Computed values

tetragonal RbNaCu2Se4 in P4/m, tetragonal | r2SCAN | computed band gap 0.76 eV
hexagonal Mg4TeSe3 in P-6m2, hexagonal | r2SCAN with spin-orbit coupling | r²SCAN spin-splitting energy ΔE at the VBM 0.000 meV | Rashba parameter at the VBM (r2SCAN) 0.00 eV Å | CBM spin splitting (r2SCAN) 0.000 meV | r2SCAN Rashba coefficient αR at the CBM 0.02 eV Å | valley splitting at the valence band maximum (r2SCAN) 0.000 meV
orthorhombic bismuth oxide in Pnma, orthorhombic | r2SCAN+D4 | computed band gap 2.51 eV; vs measured: Bi2O3 (phase not stated): band gap = 2.8 eV (n-type electrode)
GeO2 in Pnma | HSE06 | computed Eg (direct) 4.64 eV; vs measured: GeO2 (rutile, P42/mnm): band gap = 4.68 eV
CaFeN2 in Pna21 | r2SCAN | net magnetic moment μ 0.00 μ_B/atom
hexagonal KMo3Te3F in P63/m, hexagonal | r2SCAN+rVV10 | ρ 6.11 g/cc | energy above the convex hull of competing phases 148 meV/atom | atomisation energy per atom 4.22 eV atom⁻¹
MgCo2Ni2Ga3 in P4/nmm | r2SCAN | enthalpy of formation -0.24 eV atom⁻¹
tetragonal GdRu5Si3 in P4/nmm, tetragonal | r2SCAN | net magnetic moment μ 0.58 μ_B/atom
cubic elpasolite Rb2NaLuF6 | r2SCAN | ρ 4.77 g/cc | atomisation energy per atom 4.79 eV atom⁻¹
tetragonal lithium aluminate in I-42d, tetragonal | r2SCANh | computed Eg (direct) 7.06 eV | ρ 2.74 g/cc | energy above the convex hull of competing phases 35 meV/atom; vs measured: LiAlO2 (γ, P41212): density = 2.55 g/cm³
monoclinic CuMn2F6 in P2, monoclinic | r2SCAN+U | ρ 4.29 g/cc | energy above the convex hull of competing phases 29 meV/atom
cubic sodium silicide in P-43n, cubic | r2SCAN | net magnetic moment μ 0.00 μ_B/atom